Simulation summary

When the reaction [Hf(OH)4(H2O)2] + C3H6O3 ⇌ [Hf(C3H4O3)(OH)2(H2O)3] + H2O in aqueous solution (ligand, in any protonation state: L-lactate) is calculated with PBE0-D3(BJ)/SMD//B3LYP-D4 with no outer waters (remark: not checked against measurements, and ωB97M-V/SMD's mean absolute error on binding constants is 8.1 log units), the log10(Keq) at T = 25 °C is 4.4.
We ran ωB97M-V/C-PCM//B3LYP-D4 with no outer waters on the aqueous equilibrium [MoO3(OH)]⁻ + C2H2O4 ⇌ [MoO2(C2O4)(OH)(H2O)]⁻ (ligand, in any protonation state: oxalate) (remark: not checked against measurements, and ωB97M-V/SMD's mean absolute error on binding constants is 8.1 log units) and found that its log10(Keq) at T = 25 °C is 9.7.